DFT results

| crystal | space group | system | theory | remark | result |
|---|---|---|---|---|---|
| FeCoNi | I4mm | - | PBE | - | electronic DOS in a window of about ±0.4 eV centered on the Fermi energy 1.086 states/eV per atom; DOS spin polarization near EF -54.07 %; largest local magnetic moment (spin contribution) 2.511 Bohr magnetons |
| NbP | P-6m2 | Cr substituting for Nb, under +1.5% of biaxial strain in the (0001) plane, 5.56% Cr | PBE | - | electronic DOS in a window of about ±0.4 eV centered on the Fermi energy 0.336 states/eV per atom |
| Nb3CN2 | P-6m2 | Ti substituting for Nb (next to 6 N), 1 in 12 | WC | - | electronic DOS in a window of about ±0.4 eV centered on the Fermi energy 0.457 states/eV per atom |
| CsHg2 | Fd-3m | Rb_Cs defect, 1 in every 8 substituted | r2SCAN | doubtful | electronic DOS in a window of about ±0.4 eV centered on the Fermi energy 0.699 states/eV per atom |
| Ti2CN | R-3m | C_N[0] defect, 28-atom host supercell | LDA | - | electronic DOS in a window of about ±0.4 eV centered on the Fermi energy 0.307 states/eV per atom |
| germanium | - | Sn_Ge defect, 1 in every 32 substituted | PBEsol | - | electronic DOS in a window of about ±0.4 eV centered on the Fermi energy 0.041 states/eV per atom |
| NiAs-type nickel(II) telluride | - | Te_Ni[0] defect, biaxially strained by +0.5% in the (0001) plane, cell of 32 atoms | PBE | - | electronic DOS in a window of about ±0.4 eV centered on the Fermi energy 0.625 states/eV per atom |
| FeB-type lanthanum monosilicide | Pnma | V_La[0] defect, 32-atom host supercell | r²SCAN+D3(BJ)-ATM | doubtful: the average over energy may be far from the value at the Fermi level itself, and can even change the other way | electronic DOS in a window of about ±0.4 eV centered on the Fermi energy 0.744 states/eV per atom |
| SrCuP | P6_3/mmc | - | PBE | - | electronic DOS in a window of about ±0.4 eV centered on the Fermi energy 0.155 states/eV per atom |
| TaTiMo10 | I4/mmm | - | PBE | - | electronic DOS in a window of about ±0.4 eV centered on the Fermi energy 0.583 states/eV per atom; mixing energy relative to TiMo5 and TaMo5 in the P4/mmm structure -5.158 meV per atom |
| GaCCl | P-3m1 | - | LDA | - | electronic DOS in a window of about ±0.4 eV centered on the Fermi energy 0.129 states/eV per atom |
| Fe2CoNi | P4/mmm | - | LDA | - | electronic DOS in a window of about ±0.4 eV centered on the Fermi energy 1.177 states/eV per atom; DOS spin polarization near EF -70.60 %; largest local magnetic moment (spin contribution) 2.755 Bohr magnetons |
| ordered Hf0.5Zr0.5H2 | Imma | Nb_Zr defect (site 2 of 2), 1 in every 4 substituted | PBEsol | - | electronic DOS in a window of about ±0.4 eV centered on the Fermi energy 0.296 states/eV per atom |
| Ti3AlN4 | P-43m | neutral Al vacancy, 32-atom cell | r2SCAN | - | electronic DOS in a window of about ±0.4 eV centered on the Fermi energy 0.465 states/eV per atom |
| TaMoSSe3 | P3m1 | neutral Ta vacancy, 24-atom cell | PBE+D3(BJ) | - | electronic DOS in a window of about ±0.4 eV centered on the Fermi energy 0.246 states/eV per atom |
| PtPd2 | P-3m1 | Pb_Pt defect, 25% Pb-doped | PBEsol | doubtful | electronic DOS in a window of about ±0.4 eV centered on the Fermi energy 1.175 states/eV per atom |